DFT results

Ga$_{2}$O$_{3}$ in the amorphous phase, Ga atom (neighbours O at 1.92, 1.96, 1.97, 2.09, 2.14 and 2.17 Å; nearest metal Ga at 3.08 Å; 4.97 Å from the defect) at interstitial H (charge 0; as a hydroxyl; nearest metals Ga at 2.4 Å, Ga at 2.6 Å, Ga at 2.6 Å, Ga at 3.2 Å and Ga at 3.2 Å)
functional: HSE06 on r2SCAN geometries
remark: a learned potential made the glass; this form is never the stable one in HSE06
N$_{s}$↑ − N$_{s}$↓ in the atom's PAW sphere: 0.011 electrons
p-electron spin moment of the atom within its PAW sphere: 0.006 electrons
l = 2 spin population in the atom's PAW augmentation sphere: 0.001 electrons

single Ru adatom on Ta(110) with 0.25 ML Sb substituted into the top layer
functional: transition-state theory on r2SCAN+rVV10
remark: not checked against measurements; probably depends on the cell's size; the added element's arrangement is assumed
Γ$_{hop}$ per path in the easiest direction at 25 °C: 1.3e-06 s⁻¹
Γ$_{hop}$ per path in the easiest direction at 100 °C: 0.0061 s⁻¹
Γ$_{hop}$ per path in the easiest direction at 250 °C: 98 s⁻¹
Γ$_{hop}$ per path in the easiest direction at 400 °C: 21000 s⁻¹

cyclo[C(CHCH$_{2}$)CHCHCHCHCH]_ad + O_ad → cyclo[C(CHCH)CHCHCHCHCH]_ad + OH_ad on the (10$\bar{1}$1) surface of Ru
functional: rev-vdW-DF2
remark: not checked against measurements
ΔE of reaction with adsorbates at infinite separation: 0.38 eV

clean Co(0001), surface Co atom (bonded to H and 9 Co; level with the adsorbate-free surface's top heavy atom; one of 3 alike) beside reacted HBr (split into Br (on Co) and H (on Co)), 1.19 nm⁻² coverage
functional: RPBE ΔSCF on r2SCAN+rVV10 geometries
remark: its calibration, in a metal, may not carry over; other products may be lower; about the mean of a spin-split line
Co 2p3/2 core-level binding energy relative to E$_{F}$ (calibrated against one experimental peak): 778.15 eV

an adlayer of ScCp on Sc/Si-terminated ScSi(010) (axes c < a < b), 1.16 nm² cell
functional: optB88-vdW//rev-vdW-DF2
remark: not checked against measurements; at best metastable in rev-vdW-DF2
E$_{f}$ per adsorbate at 5.2 nm⁻² (average, referenced to Sc(s), CH$_{4}$(g) and H$_{2}$(g)): 4.11 eV

organosilicate glass (SiCOH) with CH2 as a quarter of its bridges (modelled as Si32C16O48H32), one triplet O2 molecule, at one cell's lowest site, centred 2.33 Å from the nearest atom of the undisturbed glass, closest contact O to H 2.52 Å
functional: r2SCAN on r2SCAN+rVV10 geometries
remark: not checked against measurements; the glass is a bond-switching model; the search can miss sites where the gas takes an electron or reacts
insertion energy (from the gas phase, negative when bound): -0.05 eV

bare Al(111), surface Al atom (bonded to 8 Al, and to Si of the adsorbate; level with the adsorbate-free surface's top heavy atom) beside the adsorbed product of the step SiMe3* → SiMe2* + Me* (earlier: SiMe3(NMe2) dissociates at its bond to NMe2), coverage 0.91 per nm²
functional: r2SCAN+rVV10
remark: the product may have lower forms
minimum Al–Al bond length: 2.79 Å
max. Al-Al bond distance: 2.89 Å
Al–Si bond length to the adsorbate: 2.63 Å

low quartz (SiO$_{2}$), germanium atom occupying a silicon lattice site neighboring a fluorine atom occupying an oxygen lattice site, charge 0, spin 1/2, about C1 symmetry, nucleus: O with 1 Si at 1.60 Å and 1 Ge at 1.75 Å, 1.75 Å from the atom with the most spin
functional: DFT-HSE06
¹⁷O isotropic hyperfine coupling constant: -78.7 MHz
anisotropic ¹⁷O hyperfine coupling constant b (A∥ = a + 2b): -17.5 MHz
quadrupolar coupling constant χ of oxygen-17: -6.21 MHz
electric field gradient asymmetry parameter: 0.31
Voronoi spin population of the atom: 0.102 electrons
N$_{s}$↑ − N$_{s}$↓ in the atom's PAW sphere: 0.009 electrons

m-phase HfO$_{2}$(001) on an amorphous SiO$_{2}$ layer, interstitial H (charge +1; 6.7 Å into the amorphous SiO2 from the interface; nearest its centre are H at 0.0 Å, O at 1.0 Å and O at 2.3 Å) in a stack
functional: PBEsol on HSE06 geometries
remark: atoms' shifts narrowly missed their lab check; one small model of the interface
defect-induced O 1s core-level binding-energy shift without final-state effects, for an individual atom 3.7 Å from the defect centre: 0.65 eV

a parallel bilayer of CdBr2 on InSe in AbbA AbC stacking, sites lettered from the bottom, anions in capitals, strained to a common lattice
functional: r2SCAN+rVV10
remark: not checked against measurements
stacking energy ΔE referenced to AbbA BcA: 70.47 meV per unit cell
interlayer separation measured between the facing planes of atoms: 3.876 Å
electrostatic potential difference (vacuum above minus vacuum below): 19.3 mV

the gas-phase dissociative electron attachment e⁻ + RuOF3 → RuOF2 + F⁻
functional: r2SCAN-D4//ωB97X-D3(BJ)
remark: not checked against measurements
thermochemical threshold E$_{th}$(0 K): 0.19 eV

the reaction 4/3 CoAl(s) + CoCp(CO)2(g) → 2/3 Al2O3(s) + 7/3 Co(s) + 23/4 C(s) + 5/4 CH4(g)
functional: RPBE//rev-vdW-DF2
remark: this method missed its lab check, putting depositions too far uphill
ΔE$_{elec}$ of reaction: -6.09 eV
Δ$_{r}$G at 200 °C, p$_{i}$ = 1 bar for every gas: -5.61 eV
Δ$_{r}$G at 300 °C, p$_{i}$ = 1 bar for every gas: -5.51 eV
Δ$_{r}$G at 400 °C, p$_{i}$ = 1 bar for every gas: -5.40 eV

the reaction CH3N(CH3)CH2CN(CH2)CH3* → CH3N(CH2)CCH2* + N(CH3)2* on Si-terminated NiSi2(111)
functional: harmonic transition-state theory on rev-vdW-DF2
remark: this method missed its lab check on barriers
base-10 logarithm of the forward reaction rate constant in s⁻¹ at 200 °C: 8.0
base-10 logarithm of the forward reaction rate constant in s⁻¹ at 300 °C: 9.1
base-10 logarithm of the forward reaction rate constant in s⁻¹ at 400 °C: 9.8
log10 k$_{b}$ (s⁻¹ per site, unit coverages) at 300 °C: 2.3

ZrPtGa [P$\bar{6}$2c, no. 190], structure optimized with r2SCAN
functional: LAK
mean Fermi velocity v$_{F}$: 2.69 ×10⁵ m/s

Al(NMe2)3 adsorbed on bare monoclinic HfO2(-111), coverage 0.76 per nm², intact
functional: RPBE-D3//r2SCAN+rVV10
remark: not checked against measurements; counts from the monomer, though the vapour can be largely dimers
electronic adsorption energy ΔE$_{ads}$, exothermic negative: -3.59 eV

isolated system of one neutral scandium atom and one neutral yttrium atom, minimum-energy electronic state among those found
functional: scalar-relativistic r2SCAN
energy of the highest occupied orbital at an internuclear distance of 0.6 Å: -3.81 eV
energy of the highest occupied orbital at an internuclear distance of 0.7 Å: -4.30 eV
energy of the highest occupied orbital at an internuclear distance of 0.8 Å: -4.46 eV
energy of the highest occupied orbital at an internuclear distance of 0.9 Å: -4.80 eV
energy of the highest occupied orbital at an internuclear distance of 1 Å: -4.37 eV
energy of the highest occupied orbital at an internuclear distance of 1.1 Å: -4.08 eV